1. bare Ru(0001), surface Ru atom (bonded to 9 Ru, and to W of the adsorbate; level with the adsorbate-free surface's top heavy atom) beside the adsorbed product of the step WF6 → WF5* + F*, coverage 0.99 per nm²: RPBE ΔSCF on r2SCAN+rVV10 geometries (remark: its lab check passed, but had no case like this; the product may have lower forms) core-level Ru 3d5/2 binding energy (from the Fermi level, calibrated to one measured line) 279.81 eV, core-level Ru 3d5/2 binding-energy shift (relative to the substrate's own line) -0.18 eV
2. wz-ZnO with a cation-site Mg concentration of 50%, film orientation (0001), biaxial strain -3%, one Zn₂₄Mg₂₄O₄₈ SQS, switching path: uniform, via layered hexagonal: DFT-PBEsol (remark: the same calculation in r2SCAN+rVV10 missed its lab check; real films switch at far lower fields) intrinsic coercive field from the path's steepest slope (forward) 43.5 MV/cm, intrinsic coercive field from the path's steepest slope (backward) 43.5 MV/cm
3. the second transition state in the aqueous cleavage of the Si-Si bond of SiH2-SiH2 in the ring SiH2(SiH2)3 (a cluster model of amorphous silicon) by OH⁻, 3 further explicit waters, etchant at 1 mol/L, direct path with no adduct; at this point: H transfer: ωB97M-V/SMD//B3LYP-D4 intrinsic atomic orbital charge on the central Si 0.84 e, intrinsic atomic orbital charge on the leaving Si -0.10 e
4. otherwise H-terminated Si(001)-(2×1) with rebonded SB steps, reaction SiHCl3(g) → SiHCl2* + Cl* (dissociative adsorption) at two neighbouring rebonded atoms at a step's foot (bare Si and bare Si), surface supercell of 4.73 nm²: HSE06-D3(BJ)//r2SCAN+rVV10 (remark: not checked against measurements) adsorption energy before reaction (negative if bound) -0.58 eV, reaction energy (from the separated reactants to the product) -2.72 eV
5. a-Si:H with 10 at.% H (H₁₂Si₁₀₈ model), one CH4 molecule, most stable site in a single supercell, center 2.25 Å from the nearest unperturbed host atom, shortest guest–host distance d(H–H) = 2.07 Å, static: r2SCAN+rVV10 (remark: a learned potential made the glass) harmonic wavenumber of the guest with the glass held still (7th highest mode) 1310 cm-1, harmonic wavenumber of the guest with the glass held still (8th highest mode) 1300 cm-1, harmonic wavenumber of the guest with the glass held still (9th highest mode) 1290 cm-1, harmonic wavenumber of the guest with the glass held still (10th highest mode) 360 cm-1, harmonic wavenumber of the guest with the glass held still (11th highest mode) 300 cm-1, harmonic wavenumber of the guest with the glass held still (12th highest mode) 230 cm-1
6. amorphous HfO2 with 6.7 OH per nm², Si atom (in Cl3Si; bonded to 3 Cl, and to O of the surface) of reacted SiCl4 (split into Cl3Si (on O) and Cl (on Hf)), coverage 0.84 per nm²: PBEsol ΔSCF on r2SCAN+rVV10 geometries (remark: its lab check passed, but had no case like this; one small patch, and a learned potential made the glass; other products may be lower) core-level Si 2p3/2 binding energy (from the vacuum level of the adsorbate-free surface, calibrated to one measured line) 107.77 eV
7. a-SiO₂ with a surface OH coverage of 4.1 per nm², reaction O-H* + HfI4 → O-HfI3* + HI at a full inhibitor layer of acetic acid (bound by AcOH + OH* → C2H3O2* + H2O; 3.4 per nm²), 1.45 nm² periodic slab, gas held at 10 Pa: transition-state theory on HSE06-D3(BJ)//r2SCAN+rVV10 (remark: not checked against measurements; one patch of a glass that a learned potential made; the slab has a lower form; with estimated vibrations) Arrhenius activation energy of desorption of the gaseous product (250 °C) 0.48 eV, log10 of the rate constant of desorption of the gaseous product in s⁻¹ (250 °C) 10.5
8. low-density a-InGaZnO₄ model with ρ = 4.75 g·cm⁻³, O atom (neighbours Zn at 1.94 Å (which has 4 O), In at 2.03 Å (5 O), In at 2.08 Å (3 O); 3.32 Å from the defect) at interstitial H (charge -1; as H on metal; nearest metals In at 1.7 Å, Zn at 2.8 Å, Ga at 3.6 Å and Ga at 3.8 Å): DFT (r2SCAN) (remark: not checked against measurements; a learned potential made the glass; usually not the lowest form at this charge; without the cell's charged background, about 0.2 eV higher per unit of positive charge; with the core hole its sign may differ) initial-state O 1s binding-energy shift (relative to its element's mean in the defect-free film) -0.55 eV, initial-state O 1s binding-energy shift (relative to the same atom without the defect) -0.61 eV
9. bimolecular step Ti(N(CH₃)₂)2Cl₂(ad) + Al(CH₃)₃(ad) → Ti(N(CH₃)₂)2Cl(ad) + Al(CH₃)₃Cl(ad) on the Al-terminated Al₃Ti(110) slab: RPBE//rev-vdW-DF2 (remark: only an estimate, as no saddle converged) activation barrier from the separately adsorbed reactants 0.36 eV
10. (100) crystal plane of beta-phase ZrF₄, as a surface, reaction Zr* + 4 F* + Hdmae(g) → Zr vacancy + ZrF3(dmae)(g) + HF(g) (dmae = 2-dimethylaminoethoxide) at a top Zr atom (originally bonded to 6 F), cell area 1.54 nm²: rev-vdW-DF2//r2SCAN+rVV10 (remark: r2SCAN+rVV10 missed its lab check on which materials etch) overall reaction energy per atom removed 2.36 eV
11. S vacancy near the interface of amorphous HfO₂ on monolayer WS₂, 1.5 Å into the monolayer WS2 from interface 1, total charge 0, reaction: the S vacancy + H2 → 2 H on its cations: RPBE (remark: one path at one site in one model; not checked against measurements) forward barrier 0.59 eV, reverse barrier 1.05 eV, reaction energy (final less initial state) -0.46 eV
12. reaction Mo(C6H6)(CO)3(g) + 3/2 H2O2(g) → Mo(s) + C6H6(g) + 3 CO2(g) + 3/2 H2(g): ωB97M-V with measured sublimation enthalpies (remark: this method missed its lab check) reaction enthalpy at 298 K -6.35 eV
13. CH₃C(O)OOH + SiH(GeH₃)(SiH₃)₂ reaction yielding CH₃COOH + Si(OH)(GeH₃)(SiH₃)₂ in water, purely implicit solvation in pure water, undissociated molecules at 1 M: PBE0-D3(BJ)/SMD//B3LYP-D4 (remark: checked against only a few measurements) Gibbs energy of reaction at 25 °C -387.8 kJ/mol
14. ruthenium aluminide (Pm3̄m, no. 221), argon trapped by the aluminum vacancy: PBEsol on rescaled r2SCAN geometries (remark: not checked against measurements; the small cell strains the interstitial, raising its energy; the lone vacancy reconstructs, with one Ru atom moved from its own site to a site of Al) log10 of the vacancies per host atom needed to trap half of the Ar (100 °C) -78.1, log10 of the vacancies per host atom needed to trap half of the Ar (400 °C) -43.2, log10 of the vacancies per host atom needed to trap half of the Ar (800 °C) -27.0
15. aqueous cleavage of the Zn-O bond of Zn(OH)(H2O)2-OGa(OH)2(H2O) (a cluster model of an oxide of In, Ga, Zn or Sn, such as IGZO or ITO) by water, hydrolyzed in pure water, 3 more waters included explicitly: LC-ωPBE-D3(BJ)/SMD//B3LYP-D4 (remark: this method missed its lab check; the change with temperature is unreliable; the metal has fewer neighbors than in many solids, so may react far more easily than its film; the metal may hold too few waters; ωB97M-V's barriers on metals are below measured ones; forms with a further bridge, which can be much lower, were left out) log10 of the Eyring rate per bond in s⁻¹ (80 °C, in pure water) 6.8, log10 of the Eyring rate per bond in s⁻¹ (160 °C, in pure water) 6.2
16. gaseous ZrCl⁻, anion of: zirconium monochloride: ωB97M-V//ωB97X-D3(BJ) ground-state spin multiplicity 3
17. Y at an Ti site in a-Ti₄₂C₁₇N₄₁, mean value over the sites sampled: DFT (r2SCAN) (remark: not checked against measurements; a learned potential made the glass; some hops differ from the host atom's; sites were chosen for an easy hop of the host's atom) binding energy to a neighbouring Ti vacancy (positive if they attract) 0.94 eV
18. the reaction SiHBr3* → SiBr3* + H* on Si-terminated tetragonal MoSi2(112): RPBE//rev-vdW-DF2 (remark: not checked against measurements) reaction energy (each species adsorbed separately) -1.25 eV
19. the reactant complex of the gas-phase oxidative addition Ru(CO)4 + CH3OH → RuH(CH3O)(CO)4, singlet: ωB97M-V//ωB97X-D3(BJ) (remark: not checked against measurements) enthalpy at 298 K relative to the separated reactants -37.5 kJ/mol
20. HCl adsorbed on amorphous Al2O3 with 7.2 OH per nm², coverage 0.90 per nm², reacted: split into Cl (on Al) and H (on O), 1 Cl-H bond opened: RPBE-D3//r2SCAN+rVV10 (remark: not checked against measurements; one small patch, and a learned potential made the glass; the surface is metastable, as it has a lower form; other products may be lower) reactive adsorption energy from the gas (negative if exothermic) -1.24 eV
21. Nb₄B₃C₂ (Cmcm, no. 63), at the r2SCAN equilibrium geometry, lattice constants ordered c < a < b: PBEsol + Boltzmann transport with a constant mean free path (remark: the same calculation in r2SCAN missed its lab check; so anisotropic that a polycrystal's value can lie far from the mean) ordinary weak-field Hall coefficient at 295 K (negative if electron-like) (field along a) -4.34 ×10⁻¹⁰ m³/C, ordinary weak-field Hall coefficient at 295 K (negative if electron-like) (field along b) -5.49 ×10⁻¹⁰ m³/C, ordinary weak-field Hall coefficient at 295 K (negative if electron-like) (field along c) -4.54 ×10⁻¹⁰ m³/C, ordinary weak-field Hall coefficient at 295 K (negative if electron-like) (averaged over directions) -4.79 ×10⁻¹⁰ m³/C
22. F-covered monoclinic ZrO₂(1̄11), 18.0 F atoms/nm², ligand transfer F* + BCl3 → Cl* + BFCl2, which hands Cl to a top Zr atom (originally bonded to 5 F and 3 O), cell area 1.33 nm²: rev-vdW-DF2//r2SCAN+rVV10 (remark: r2SCAN+rVV10 missed its lab check on barriers; a higher saddle may lie on the way; includes a rearrangement after desorption; the starting site has a lower form; the surface is metastable, as it has a lower form) overall barrier (largest rise from any state to a later one, desorption included) 0.54 eV
23. bare C54-TiSi2(001), C atom (bonded to 3 H and N; one of 2 alike) of intact adsorbed SiMe3(NMe2), coverage 0.64 per nm²: r2SCAN ΔSCF on r2SCAN+rVV10 geometries (remark: not checked against measurements; the thin slab distorts; the surface is metastable, as it has a lower form; a bond of the surface opens) core-level C 1s binding-energy shift (relative to C bonded to 3 H and N in gaseous SiMe3(NMe2), after adding the adsorbate-free surface's work function) -1.13 eV, initial-state part of the C 1s shift (relative to C bonded to 3 H and N in gaseous SiMe3(NMe2), after adding the adsorbate-free surface's work function) 0.89 eV, final-state (screening) part of the C 1s shift (relative to C bonded to 3 H and N in gaseous SiMe3(NMe2), after adding the adsorbate-free surface's work function) -2.02 eV
24. ordered Hf₀.₅Zr₀.₅O₂ (Pc, no. 7), pair made of hydrogen at an interstitial site and an yttrium-for-zirconium substitution, polar orthorhombic phase, Hf and Zr in alternate (001) planes, charge 0, atom: O with 1 Hf at 2.06 Å, 1 Zr at 2.08 Å and 1 Y at 2.15 Å, 2.1 Å from the defect: r2SCAN ΔSCF (remark: such values missed their lab check) core-level O 1s binding-energy shift (relative to the same site in the perfect crystal) -0.29 eV, core-level O 1s binding-energy shift (relative to the mean over O's sites in the perfect crystal) -0.51 eV, initial-state part of the O 1s shift (relative to the same site in the perfect crystal) -0.38 eV, final-state (screening) part of the O 1s shift (relative to the same site in the perfect crystal) 0.09 eV
25. CuAu-ordered Ga₀.₅Al₀.₅As (P4̄m2, no. 115), scandium-for-gallium substitution, alloy with ordered site occupancies, growth conditions best suited to forming the defect, μ_Sc − μ_Sc(elemental) = -3.19 eV, μ_Ga − μ_Ga(elemental) = -0.9 eV: r2SCAN with HSE06 band edges (remark: not converged with the cell's size; not checked against measurements) formation energy with Fermi level at valence band top (charge -1) 3.64 eV
26. the aqueous oxidation of the Si-Sb bond of SiH2(OH)-SbH2 (a cluster model of antimony-doped silicon) by H2O2, 3 further explicit waters, etchant at 1 mol/L, multistep oxidation: ωB97M-V/SMD//B3LYP-D4 (remark: this method missed its lab check) electronic energy of the reactant complex relative to the separated reactants -33.8 kJ/mol, electronic energy of the first transition state relative to the separated reactants (Si-O forms and H transfer) 23.3 kJ/mol, electronic energy of the first intermediate relative to the separated reactants (adduct) 18.4 kJ/mol, electronic energy of the second transition state relative to the separated reactants (Si-Sb breaks) 27.3 kJ/mol, electronic energy of the second intermediate relative to the separated reactants (with the bond broken and a new group on the center) 10.4 kJ/mol, electronic energy of the third transition state relative to the separated reactants (Sb-O forms, O-O breaks and H transfer) 35.2 kJ/mol
27. ullmannite nickel antimony sulfide, relaxed using the r2SCAN functional: DFT (r2SCAN) mean Fermi velocity 3.58 ×10⁵ m/s
28. the gas-phase dissociation TiCl4(PMe3)⁻ → TiCl4⁻ + PMe3: ωB97M-V//ωB97X-D3(BJ) (remark: not checked against measurements; far from the other functionals) dissociation energy at 0 K 0.53 eV
29. an adlayer of CH3C on Al/Ni-terminated NiAl(110), 0.94 nm² cell: optB88-vdW//rev-vdW-DF2 (remark: not checked against measurements) mean formation energy per adsorbate (1.1 per nm², against CH4(g) and H2(g)) 2.09 eV, mean formation energy per adsorbate (2.1 per nm², against CH4(g) and H2(g)) 2.11 eV, mean formation energy per adsorbate (3.2 per nm², against CH4(g) and H2(g)) 2.14 eV, mean formation energy per adsorbate (4.3 per nm², against CH4(g) and H2(g)) 2.19 eV, mean formation energy per adsorbate (5.3 per nm², against CH4(g) and H2(g)) 2.17 eV, mean formation energy per adsorbate (6.4 per nm², against CH4(g) and H2(g)) 2.18 eV
30. dissociation of adsorbed MoF₆ into MoF₅* and F* on Si-terminated Mo₃Si(110): RPBE//rev-vdW-DF2 (remark: the barrier may be too low, as DFT didn't follow the whole path) activation barrier from the adsorbed reactant 1.03 eV, energy of the transition state relative to the gas-phase reactant -0.22 eV
31. Sc-Nb co-doped Pbcn HfO₂ (6.25 cat.% Sc, 6.25 cat.% Nb), fully relaxed, single Hf₂₈Sc₂Nb₂O₆₄ SQS: HSE06 on r2SCAN+rVV10 geometries (remark: not checked against measurements) calculated band gap (counting any defect levels) 5.18 eV
32. bare TiN(100), reaction [C4H9S]* + Mo(MeCp)(CO)2(NO) → [C4H9S]Mo(MeCp)(CO)(NO)* + CO (Mo(MeCp)(CO)2(NO) = dicarbonyl(methylcyclopentadienyl)(nitrosyl)molybdenum) at a full inhibitor layer of butanethiol (bound by BuSH → C4H9S* + ½ H2; 5.6 per nm²), less one molecule per cell,, 1.78 nm² cell, gas at 10 Pa: transition-state theory on r2SCAN+rVV10 (remark: not checked against measurements; an unconfirmed saddle; other bonds change too; the reference layer relaxed to a lower form; with estimated vibrations) log10 of the prefactor of the reaction from the adsorbed state in s⁻¹ (250 °C) 10.5, log10 of the rate constant of the reaction from the adsorbed state in s⁻¹ (250 °C) -11.0